Calculated properties

When a neutral N vacancy (next to 3 Mg and 3 Ta) in Mg5Ta3N8 (R-3m) (32-atom cell) is calculated with HSE06, the DOS near EF (about ±0.4 eV) is 0.150 states/eV per atom.